DFT results

crystal  symmetry  theory  remark  ΔE_mix vs. Cm HfZrTiS6 and Cm HfZrTiSe6 [meV/atom]
HfZrTiSe4S2  Cm  rVV10  doubtful: the cell and its end members may not have kept one structure  -4.650